At the ωB97M-V//r2SCAN+rVV10 level, the reaction Si3H8(g) + H* → SiH3* + Si2H6(g) (exchange with a surface group; the molecule's Si atom gives one of its own H atoms to the leaving group, and takes the surface's) at a surface Si atom at a step's edge on hydrogen-covered silicon (001)-2×1 surface containing nonrebonded SB steps (A = 4.73 nm² per surface cell) (remark: not checked against measurements) shows an adsorption energy before reaction (negative if bound) of -0.49 eV, a reaction energy (from the separated reactants to the separated products) of -0.15 eV, a reaction energy (from the separated reactants to the adsorbed products, before desorption) of -0.49 eV and a desorption energy of the gaseous product of 0.35 eV.